First-principles data

Compound	Space group	System	Method	Result
WMo3S8	Cm	-	PBE+D3(BJ)	lattice constant a 12.13 Å; lattice constant b 3.153 Å; lattice constant c 10.93 Å; density 5.854 g/cm³; mean distance to the nearest neighbour 2.400 Å; β of the conventional cell 98.63 °
orthorhombic IrPtGe2(100) surface	Pmn2_1	7.4 Å thick film	r2SCAN+rVV10	work function 4.9 eV
trigonal In3Ga2AlAsN5	P3m1	-	DFT (PBEsol)	formation energy -0.2 eV per atom
quartz-type germanium(IV) oxide	-	neutral missing O atom, in the germanium-rich limit, using a cell of 27 atoms	DFT (PBEsol)	formation energy 0.7 eV